Computed values

crystal	symmetry	case	method	result
CuLaN₃	R-3m	-	MACE-MPA-0 (machine-learned potential)	elastic Debye temperature 365.2 K
F₆NbSr	Fm-3m	-	r²SCAN	lattice constant a 8.787 Å; density 2.883 g/cm³; mean distance to the nearest neighbour 2.035 Å
C8H9NSe	P-1	-0.75% biaxial strain in the (001) plane	r²SCAN+D3(BJ)	calculated band gap 2.22 eV
Cu₈F₆S	R-3	-	r²SCAN	formation energy -1.00 eV/atom